DFT results

gaseous Nb(OH)2, name: dihydroxoniobium by B2GP-PLYP-D3(BJ)//ωB97X-D3(BJ) (remark: not checked against measurements) -> ionisation energy (vertical) 7.11 eV, adiabatic ionization energy (AIE) 7.05 eV
Si substituting for Co at the coincidence interface of Si-terminated CoSi2(111) with Ti(0001), one antisite atom per 0.86 nm², matched at 7:12 surface cells, rotated by 10.9°, Ti strained by -2.2% and -2.2% by RPBE (remark: the same calculation in r2SCAN missed its lab check; an idealized interface, with no sites tried inside the Ti; the partner has distorted; the fracture surfaces are metastable; the interface was relaxed in a higher electronic state; the conductor would break within itself first) -> ΔW$_{sep}$ per antisite (Rice–Wang), antisite on the CoSi$_2$ fracture surface, negative if embrittling -1.03 eV
gallium mononitride (GaN), Al$_{i}$ center, q = +3, w/o free-carrier scattering, directional avg. by HSE06 (partly with r²SCAN force constants) + T-matrix and Boltzmann transport (remark: the same calculation in r2SCAN missed its lab check on dopants that give free carriers; the defect's scattering is probably a little low; rough, as it's largely extrapolated to long waves) -> k$_L$ (300 K, defect conc. 1e21 cm⁻³) 27.7 W m-1 K-1
the gas-phase reaction [GaCl2(OAc)]2 → 2 GaCl2(OAc) by a collision-limit estimate on ωB97M-V//PBE0-D3(BJ) (remark: not checked against measurements) -> upper limit of log10 k∞ (k∞ in s⁻¹) at 200 °C 8.7, upper limit of log10 k∞ (k∞ in s⁻¹) at 300 °C 10.9, upper limit of log10 k∞ (k∞ in s⁻¹) at 400 °C 12.4
rhodium aluminide (RhAl) (Pm$\bar{3}$m), substrate-free layer, 0.63 nm thick, parallel to the (110) plane, 3 atomic planes, ordered array of 8 Cl adatoms per nm² on the upper surface by r2SCAN (remark: not checked against measurements; the adsorbed atoms are so close that they probably repel and overlap) -> E$_{ads}$ per Cl atom (vs. ½ Cl$_2$, negative = exothermic, ZPE excluded) -1.82 eV
AlH$_3$Cl(ads) → AlH$_2$Cl(ads) + H(ads) on the Mo(110) surface by r²SCAN+rVV10//rev-vdW-DF2 (remark: the same calculation in rev-vdW-DF2 missed its lab check; a bond is so stretched that an adsorbate may be little more than its pieces; the program warned about an electronic state; the barrier may be too low, as DFT didn't follow the whole path) -> forward barrier E$_a$,fwd, referenced to the adsorbed reactant 0.42 eV
dissociative electron ionisation of an isolated SiF$_2$(OSiH$_3$) molecule into SiF$_2$⁺, neutral SiH$_3$O and 2 outgoing electrons by ωB97M-V//ωB97X-D3(BJ) (remark: not checked against measurements) -> thermochemical onset at 0 K 14.18 eV
HBr on clean AlN(10$\bar{1}$0), undissociated, 1.08 molecules/nm² by rev-vdW-DF2//r²SCAN+rVV10 (remark: not checked against measurements; at best metastable, as a reacted form is lower in r2SCAN+rVV10) -> adsorption energy, defined as E(adsorbate/surface) − E(surface) − E(free adsorbate) -0.69 eV
aqueous cleavage of the Si-O bond of Si(OCH3)2(CH=CH2)-OCH3 by OH⁻, associative pathway, 3 additional explicit waters, etchant concentration 1 mol/L by DLPNO-CCSD(T)/CBS//B3LYP-D4 plus ωB97M-V/SMD solvation (remark: this method missed its lab check) -> effective activation Gibbs energy at 25 °C (maximum rise above the lowest preceding minimum, reactants included) 75.2 kJ mol⁻¹, log10 of the Eyring rate constant per bond (s⁻¹) at 25 °C and 1 M etchant -0.4
gas-phase dissociative ionization e⁻ + HfMeCl3 → HfCl3⁺ + CH3 + 2 e⁻ by PBE0-D3(BJ)//ωB97X-D3(BJ) (remark: not checked against measurements) -> thermochemical onset at 0 K 11.06 eV
the gas-phase reaction Al(CH3)2F → Al(CH3)2 + F by RPBE//PBE0-D3(BJ) (remark: not checked against measurements) -> molar reaction enthalpy at 298 K 636.9 kJ mol⁻¹
β-trisilicon tetranitride (P6$_3$/m), Fe$_{Si}$ center, charge -2, spin 2, about Cs symmetry, nucleus: N with 2 Si at 1.64 to 1.65 Å and 1 Fe at 1.95 Å, 1.95 Å from the atom with the most spin, mean of 2 alike by PBEsol on HSE06 geometries -> a$_{iso}$(¹⁴N) 1.53 MHz, ¹⁴N anisotropic hyperfine constant b (A∥ = a + 2b) -0.66 MHz, C$_Q$(¹⁴N) 0.80 MHz, atomic spin population (Voronoi partitioning) 0.102 electrons
C + Os system (two neutral atoms in free space), lowest state identified, atoms colliding head-on, vs. initial relative kinetic energy by scalar-relativistic MP2 (remark: not checked against measurements; less sure, as one determinant describes the pair poorly) -> closest-approach distance at 300 eV 0.642 Å
4H-carborundum, O$_{C}$–v$_{C}$, 4H polytype, charge +1, spin 1/2, on the hexagonal site of C and the quasi-cubic site of C, about Cs symmetry, nucleus: Si with 4 C at 1.88 to 1.90 Å, 3.06 Å from the atom with the most spin, mean of 2 alike by HSE06 (remark: the isotropic part lacks core polarization) -> smallest-magnitude principal value of the ²⁹Si hyperfine tensor -17.6 MHz, ²⁹Si hyperfine parameter A$_2$ (principal values ordered by magnitude) -18.2 MHz, largest-magnitude principal component of A(²⁹Si) -25.3 MHz
a-Si$_2$N$_2$O (1.7 NH$_2$ nm⁻², 3.4 OH nm⁻², 3.4 NH nm⁻²), etch step (*NH)2(*O)SiF + HF(g) + H2O(g) → (*NH)2SiF2 + *OH + H2O(g) (HF breaking the Si-O back bond, with H2O as the proton's relay), at the Si initially coordinated to one F (1.59 Å), one O (1.64 Å) and two N (1.69, 1.71 Å), cleavage of its 1.64 Å bond, 1.18 nm² surface cell by r²SCAN+rVV10 (remark: one patch of a glass that a learned potential made; one site of one small amorphous model; the surface is metastable, as it has a lower form) -> E$_{HOMO}$ (slab, before reaction, vs. vacuum) -5.53 eV, energy of the lowest unoccupied state of the initial slab, referenced to vacuum -1.09 eV, change in outward dipole moment per cell from the initial surface to the transition state -0.01 e Å, charge q on the reacting Si at the TS geometry by Hirshfeld partitioning 0.49 e
tantalum heminitride (Ta$_2$N) (P$\bar{3}$m1) by PBEsol + Boltzmann transport (remark: the same calculation in r2SCAN missed its lab check) -> electrical resistivity due to phonon scattering at 673 K, current along a 43.6 micro-ohm cm, electron-phonon resistivity at 673 K along [001] 27.5 micro-ohm cm, directionally averaged electron-phonon resistivity at 673 K 36.4 micro-ohm cm
H2NCH2CH2NH2-assisted aqueous reaction Si(NH$_2$)$_2$F-NHSiH$_3$ + H2O (Si–N cleavage, silicon nitride cluster model), associative pathway, 3 additional explicit waters, etchant concentration 1 mol/L by ωB97M-V/SMD//B3LYP-D4 (remark: this method missed its lab check) -> relative electronic energy of the pre-reactive complex (separated reactants set to zero) -36.1 kJ mol⁻¹, TS1 electronic energy relative to the free reactants (Si-O bond forms) -16.9 kJ mol⁻¹, electronic energy of the first intermediate (adduct) relative to the separated reactants -40.6 kJ mol⁻¹, electronic energy of the second transition state (hydrogen transfer) with respect to the isolated reactants -40.7 kJ mol⁻¹, electronic energy of the second intermediate (adduct) relative to the isolated reactants -57.4 kJ mol⁻¹, electronic energy ΔE of the third TS (transfer of H) measured from the isolated reactants -43.5 kJ mol⁻¹
isolated Au atom on substrate-free 1H-MoS$_2$ single layer with two side-by-side through-thickness S divacancies by r²SCAN+rVV10 (remark: this method missed its lab check) -> binding energy at the most stable site, relative to the free atom (positive = bound) 3.56 eV, transition-state energy relative to the isolated atom, for passage through the sheet -1.25 eV, E$_f$ at the lowest-energy site (μ_Au = bulk Au) 0.26 eV, transition-state energy for passing through the sheet, relative to bulk Au 2.57 eV, energy relative to an adatom on the pristine sheet at its deepest site -2.52 eV, energy relative to an adatom on the pristine sheet at the transition state for passing through -0.21 eV
single gas-phase pair of neutral Rh atoms, lowest electronic state found, relative to the separated-atom limit by scalar-relativistic PBE0 (remark: not checked against measurements) -> potential energy of interaction with the atoms 0.35 Å apart 8099.8 eV, potential energy of interaction with the atoms 0.4 Å apart 5550.5 eV, potential energy of interaction with the atoms 0.45 Å apart 3942.6 eV, potential energy of interaction with the atoms 0.5 Å apart 2898.5 eV, potential energy of interaction with the atoms 0.6 Å apart 1652.4 eV, potential energy of interaction with the atoms 0.7 Å apart 958.1 eV
Cu4 Lu3 Si4 (Immm), r2SCAN-optimized geometry with lattice parameters a < b < c by r²SCAN+SOC -> product of bulk resistivity and electron mean free path for current along a, with constant mean free path 19.9 ×10⁻¹⁶ Ω m², product of bulk resistivity and electron mean free path for current along b, with constant mean free path 28.5 ×10⁻¹⁶ Ω m², c-axis ρ₀λ figure of merit in the constant-mean-free-path approximation 46.2 ×10⁻¹⁶ Ω m², ρ×λ figure of merit (constant mean free path, from the isotropic average of the conductivity tensor) 28.0 ×10⁻¹⁶ Ω m²
gas-phase ion-pair formation e⁻ + Ru(CO)4(NMe3) → Ru(CO)3(NMe3)⁻ + CO⁺ + e⁻ by ωB97M-V//ωB97X-D3(BJ) (remark: not checked against measurements) -> thermochemical onset at 0 K 14.77 eV
single Cu adatom on Mn-substituted Ru(0001) (Mn in 1/4 of the top layer) by RPBE (remark: not checked against measurements; the added element's arrangement is assumed) -> adatom migration barrier for hopping in the most favourable direction 0.245 eV
the product complex of the gas-phase abstraction MoO2Br2 + H → MoO2Br + HBr, doublet by PW6B95-D3(BJ)//ωB97X-D3(BJ) (remark: not checked against measurements) -> enthalpy at 298 K with respect to the infinitely separated reactants -62.7 kJ mol⁻¹
elemental rhodium (Rh) (Fm$\bar{3}$m), vacancy-assisted La migration, replacing rhodium, with a rhodium-site vacancy as its partner by PBEsol on r²SCAN geometries (remark: the same calculation in r2SCAN missed its lab check on differences between solutes) -> intrinsic diffusion activation energy (equilibrium vacancies) 3.13 eV, activation energy of diffusion at a fixed vacancy concentration 0.96 eV
the gas-phase dissociative ionization e⁻ + MnOCl2 → MnCl2⁺ + O + 2 e⁻ by CCSD(T)//ωB97X-D3(BJ) (remark: not checked against measurements; some of this molecule's thresholds have a large triples correction; spin-contaminated) -> thermochemical onset at 0 K 13.25 eV
interstitially incorporated Mo in amorphous Ta$_2$O$_5$, charge state q = +4, electron chemical potential at midgap, average over the cells' most stable sites by HSE06 on r²SCAN geometries (remark: not checked against measurements; a learned potential made the glass) -> solution energy referenced to the isolated Mo atom -7.75 eV
the gas-phase abstraction NiCl2 + H → NiCl + HCl by CCSD(T)//ωB97X-D3(BJ) (remark: the same calculation in ωB97M-V missed its lab check on activation energies; the saddle lies below the separated products; its basis overbinds saddles with such heavy atoms, so the barrier is probably too low) -> ΔH‡ (298 K, doublet path, vs. separated reactants) -164.8 kJ mol⁻¹
bare ($\bar{1}$11)-oriented monoclinic HfO$_2$ surface, ordered monolayer of the carboxylic acid C3H6O2 (R-COOH → RCOO* + H*, R = ethyl, H* on a surface anion), 4.58 molecules/nm², 2 per cell by optB88-vdW on rev-vdW-DF2 geometries (remark: not checked against measurements) -> energy of reaction per attached molecule starting from the unfunctionalised substrate and the gas (negative if downhill) -2.31 eV
Ni2 Sc2 Sn1 (P4/mbm), relaxed using the r2SCAN functional by PBEsol -> product of bulk resistivity and electron mean free path for current along a, with constant mean free path 17.4 ×10⁻¹⁶ Ω m², c-axis ρ₀λ figure of merit in the constant-mean-free-path approximation 7.73 ×10⁻¹⁶ Ω m², ρ×λ figure of merit (constant mean free path, from the isotropic average of the conductivity tensor) 12.3 ×10⁻¹⁶ Ω m²
amorphous SiO2 with 4.1 OH per nm², reaction O-H* + Ru(EtCp)2 → O-Ru(EtCp)* + EtCpH (Ru(EtCp)2 = bis(ethylcyclopentadienyl)ruthenium) at a full inhibitor layer of butyltrihydroxysilane (bound by Si(nBu)(OH)3 + H* → SiC4H11O2* + H2O; 2.8 per nm²), less one molecule per cell,, 1.45 nm² cell by optB88-vdW//r²SCAN+rVV10 (remark: not checked against measurements; one patch of a glass that a learned potential made; the separated products may be too high; the slab has a lower form) -> reaction energy to the fully separated products, referenced to the separated reactants 1.11 eV
hafnium tritelluride (HfTe$_3$) (P2$_1$/m), relaxed using the r2SCAN functional, b the shortest axis and c the longest by r2SCAN (remark: without dispersion, so weakly bound layers or chains may lie too far apart) -> ⟨v$_F$⟩ 6.48 ×10⁵ m/s
the gas-phase dissociative ionization e⁻ + CoCl(CO)2 → CoCl(CO)⁺ + CO + 2 e⁻ by ωB97M-V//ωB97X-D3(BJ) (remark: not checked against measurements) -> thermochemical onset at 0 K 9.59 eV